formula & symmetry & case & functional & remark & result \\
\hline
monoclinic BeCd$_4$Te$_8$Zn$_3$ & Pm, #6 & +2% biaxial strain in the (100) plane & LDA & - & hole eff. mass (directional harmonic avg.) 0.232 m_0; total energy per atom referenced to zero strain 6.093 meV/atom; average in-plane stress (tensile positive) 1.650 GPa \\
orthorhombic strontium hydride & Pnma, #62 & on the lattice of BaH2 & PBEsol+D3(BJ) & doubtful & hole eff. mass (directional harmonic avg.) 2.443 m_0 \\
WMo3S3Te5 & Pm & at 4 GPa & rev-vdW-DF2 & doubtful & hole eff. mass (directional harmonic avg.) 1.917 m_0 \\
LiPO2 & R-3m & - & PBE & - & hole eff. mass (directional harmonic avg.) 1.026 m_0; Voigt–Reuss–Hill shear modulus 54.17 GPa; Hill Young's modulus E$_H$ 139.3 GPa; c$_{11}$ 230.4 GPa; c$_{12}$ 86.36 GPa \\
tetragonal zirconium germanate & P$\bar{4}$m2, #115 & - & r²SCAN & doubtful & hole eff. mass (directional harmonic avg.) 1.592 m_0 \\
tetragonal CaCl$_2$H$_2$K$_2$ & P4/mmm, #123 & - & LDA & - & hole eff. mass (directional harmonic avg.) 1.555 m_0 \\
tetragonal Hf$_2$O$_8$TiZr & I$\bar{4}$2m, #121 & +2% uniaxial strain along [110] & revTPSS & - & hole eff. mass (directional harmonic avg.) 1.590 m_0; total energy per atom referenced to zero strain -0.926 meV/atom; uniaxial stress (tension positive) -0.542 GPa \\
orthorhombic BaO$_6$Pb$_2$Sr & Imm2, #44 & - & PBE+U & doubtful & hole eff. mass (directional harmonic avg.) 2.046 m_0 \\
Cs2Au4CdS4 & Ibam & - & vdW-DF-cx & - & hole eff. mass (directional harmonic avg.) 1.683 m_0 \\
orthorhombic titanium orthosilicate & Cmmm, #65 & at 5 GPa & PBEsol & - & hole eff. mass (directional harmonic avg.) 1.701 m_0 \\
HfPtS4 & C2/m & - & LDA & doubtful: the gap is so narrow that the bands may be inverted & hole eff. mass (directional harmonic avg.) 0.931 m_0 \\
tetragonal Cl$_6$KNa$_2$Sb & P4/m, #83 & - & r2SCAN+rVV10 & - & hole eff. mass (directional harmonic avg.) 0.480 m_0 \\
rhombohedral Mg$_2$O$_6$SnTi & R3, #146 & - & PBE & - & hole eff. mass (directional harmonic avg.) 1.752 m_0 \\
monoclinic GeHf$_2$O$_8$Ti & P2, #3 & -0.75% uniaxial strain along [001] & PBEsol & doubtful & hole eff. mass (directional harmonic avg.) 2.282 m_0 \\
proustite (silver thioarsenite) & - & - & MS2 & - & hole eff. mass (directional harmonic avg.) 0.563 m_0 \\
monoclinic IInTe & P2$_1$/c, #14 & - & optB88-vdW & - & hole eff. mass (directional harmonic avg.) 0.623 m_0 \\
orthorhombic BGa$_2$P$_3$ & Imm2, #44 & - & RPBE & - & hole eff. mass (directional harmonic avg.) 0.250 m_0 \\
In2GaAlS6 & R3 & - & PBEsol & - & hole eff. mass (directional harmonic avg.) 0.639 m_0 \\
tetragonal Al$_2$AsGa$_2$Sb$_3$ & P$\bar{4}$m2, #115 & - & PBE & - & hole eff. mass (directional harmonic avg.) 0.072 m_0 \\
tetragonal BiOBr & P4/nmm & +0.75% uniaxial strain along [100] & LDA & doubtful & hole eff. mass (directional harmonic avg.) 1.057 m_0 \\
tetragonal BaCaHf$_2$O$_6$ & P4/mmm, #123 & on the lattice of BaSrHf2O6 & PBE & doubtful & hole eff. mass (directional harmonic avg.) 1.206 m_0 \\
monoclinic lutetium tantalate & P2$_1$, #4 & - & PW91 & doubtful & hole eff. mass (directional harmonic avg.) 2.157 m_0 \\
Li2TaNbO6 & Amm2 & - & PBEsol & - & hole eff. mass (directional harmonic avg.) 3.211 m_0 \\
monoclinic Al$_4$O$_8$Sn & C2/m, #12 & -1.5% biaxial strain in the (001) plane & PBEsol & - & hole eff. mass (directional harmonic avg.) 3.192 m_0; total energy per atom referenced to zero strain 5.176 meV/atom; average in-plane stress (tensile positive) -5.155 GPa \\
orthorhombic Al$_2$AsSb & Pmn2$_1$, #31 & -1.5% uniaxial strain along [010] & GLLB-SC & - & hole eff. mass (directional harmonic avg.) 0.347 m_0 \\
GeBiSbTe₄ & R3̄m & - & rVV10 & - & hole eff. mass (directional harmonic avg.) 0.083 m_0; Voigt–Reuss–Hill shear modulus 22.27 GPa; Hill Young's modulus E$_H$ 55.25 GPa; c$_{11}$ 74.11 GPa; c$_{12}$ 18.05 GPa \\
cubic BiO$_6$Pb$_2$Ta & Fm$\bar{3}$m, #225 & - & PBE & - & hole eff. mass (directional harmonic avg.) 0.319 m_0 \\
monoclinic indium germanate & - & +2.4% biaxial strain in the (010) plane & PBE+D3 & - & hole eff. mass (directional harmonic avg.) 1.025 m_0 \\
La3Y3TaNbS14 & P1 & - & PBE & doubtful & hole eff. mass (directional harmonic avg.) 1.669 m_0 \\
rhombohedral B$_2$BaO$_6$Zr & R$\bar{3}$, #148 & - & r²SCAN & - & hole eff. mass (directional harmonic avg.) 2.946 m_0 \\
trigonal CdHgS$_3$Zn & P3m1, #156 & - & PBEsol & - & hole eff. mass (directional harmonic avg.) 0.196 m_0; Voigt–Reuss–Hill shear modulus 20.02 GPa; Hill Young's modulus E$_H$ 54.45 GPa; c$_{11}$ 92.67 GPa; c$_{12}$ 47.54 GPa \\
Cs2SnPbCl3Br3 & Pm & at 1.5 GPa & LAK & - & hole eff. mass (directional harmonic avg.) 0.219 m_0 \\